Computed values

Q: What does PBEsol give for the (001) surface of NiP (Pbca) (8.9 Å film)?
A: The vacuum work function is 4.9 eV.

Q: What does r2SCAN+D4 give for the InLi (110) surface (Pm-3m, no. 221) (14.2 Å film) (remark: doubtful)?
A: The vacuum work function is 3.5 eV.

Task: estimate the optB86b-vdW result for a sheet of WMoTe4 (Pmn21) (1 layer).
Answer: vacuum work function 4.6 eV

Q: What does PBE give for the CoRuSi2 (100) surface (P2_1, no. 4) (13.8 Å film)?
A: The vacuum work function is 4.4 eV.

Task: estimate the PBE result for the (111) surface of L12 AuPd3 (Pm-3m) (4.5 Å film).
Answer: vacuum work function 5.3 eV

Q: What does PBE give for the Hf2CSi (100) surface (Pmn2_1, no. 31) (6.4 Å film)?
A: The vacuum work function is 4.1 eV.

Task: estimate the PBE result for a (10-11)-oriented film of Mg (about 11 Å thick, with Cd for the outermost Mg).
Answer: vacuum work function 3.8 eV

Experiment gives Ga (Cmce) a work function of 4.2 eV (metallic).
Task: estimate the LDA result for the Ga (010) surface (Cmce, no. 64) (3.8 Å film).
Answer: vacuum work function 4.2 eV

Q: What does PBE give for a (010) film of TiPtSi2 (about 9 Å thick (on the ordered crystal's own axes), with Ge for the outermost Si)?
A: The vacuum work function is 4.5 eV.

Task: estimate the r2SCAN result for the (010) surface of WMo2 (C2/m) (4.4 Å film).
Answer: vacuum work function 4.5 eV

Task: estimate the r2SCAN result for the (100) surface of Hf3CN2 (C2/m) (14.6 Å film).
Answer: vacuum work function 3.3 eV

Task: estimate the PBEsol result for the L10 NiCo (110) surface (P4/mmm, no. 123) (10.3 Å film).
Answer: vacuum work function 4.9 eV

Task: estimate the PBE+D3(BJ) result for an isolated sheet of VS2 (P-3m1, no. 164) (1 layer).
Answer: vacuum work function 5.4 eV

Q: What does PBE give for the NiTiSi (100) surface (P4/nmm, no. 129) (3.6 Å film)?
A: The vacuum work function is 4.2 eV.

Q: What does AM05 give for the FeTiB2 (100) surface (Pmn2_1, no. 31) (9.1 Å film) (remark: not the ground state)?
A: The vacuum work function is 4.0 eV.

Q: What does r2SCAN give for the InAgYNa (110) surface (P4mm, no. 99) (7.7 Å film)?
A: The vacuum work function is 3.4 eV.

Task: estimate the PBE result for the ordered TiSi0.5Ge0.5 (110) surface (P2/m, no. 10) (4.5 Å film).
Answer: vacuum work function 4.5 eV

Task: estimate the r2SCAN result for the Ru3Mo (0001) surface (P6_3/mmc, no. 194) (10.7 Å film).
Answer: vacuum work function 4.6 eV

When CoSi2 (Fm-3m) is measured, the work function is 4.55 eV (polycrystal).
Task: estimate the PBEsol result for the fluorite-type CoSi2 (311) surface (9.6 Å film).
Answer: vacuum work function 5.0 eV

Task: estimate the r2SCAN result for the eta-Sn4Au (001) surface (Ccce, no. 68) (13.0 Å film).
Answer: vacuum work function 4.3 eV

Q: What does r2SCAN give for the NiMg3C4 (010) surface (Immm, no. 71) (6.5 Å film)?
A: The vacuum work function is 4.0 eV.

Q: What does LDA give for the HgGeSb2 (11-20) surface (R3m, no. 160) (9.0 Å film) (remark: doubtful)?
A: The vacuum work function is 4.6 eV.

Task: estimate the PBEsol result for the monoclinic CuF2 (010) surface (P2_1/c, no. 14) (7.0 Å film).
Answer: vacuum work function 7.3 eV

Q: What does PBE give for a (11-20)-oriented film of Ca2N (about 9 Å thick)?
A: The vacuum work function is 2.3 eV.